Simulation summary

When TbMn6Sn6 [P6/mmm] is calculated with r²SCAN (remark: 4f levels left out), the N(EF) including spin-orbit coupling is 0.63 per eV per atom.